Calculated properties

Q: What does r2SCAN+SOC give for a tetragonal Pt₂Ta(110) slab (I4/mmm) (film thickness 11.9 Å) (remark: doubtful: it includes the strain energy of another functional's geometry)?
A: The surface energy is 1.92 J/m².

Q: What does BEEF-vdW give for a monoclinic As₄Ba₂In₂Sr(010) slab (C2/m) (film thickness 8.7 Å) (remark: doubtful: it includes the strain energy of another functional's geometry)?
A: The surface energy is 0.63 J/m².

Task: estimate the DFT-r2SCAN result for a cubic CrMnNb₂(110) slab (Fm-3m) (film thickness 6.5 Å).
Answer: surface energy 2.20 J/m²

Q: What does OFR2 give for a monoclinic Pd₅Se(100) slab (C2/m) (film thickness 11.5 Å) (remark: doubtful: it includes the strain energy of another functional's geometry)?
A: The surface energy is 1.19 J/m².

Task: estimate the PET-OMat-S (machine-learned potential) result for an orthorhombic CuFePd₃(001) slab (Cmcm) (film thickness 7.7 Å).
Answer: surface energy 1.64 J/m²

Q: What does vdW-DF-cx give for a triclinic CaO₄Sb(110) slab (P-1) (film thickness 11.4 Å) (remark: doubtful: it includes the strain energy of another functional's geometry)?
A: The surface energy is 0.87 J/m².

Q: What does DFT-r2SCAN give for a tetragonal Mn₃TaV₂(110) slab (P4/mmm) (film thickness 8.2 Å) (remark: doubtful)?
A: The surface energy is 2.33 J/m².

Q: What does MACE-MPA-0 (machine-learned potential) give for a monoclinic HLuOSe(100) slab (P2₁/m) (film thickness 15.2 Å)?
A: The surface energy is 0.49 J/m².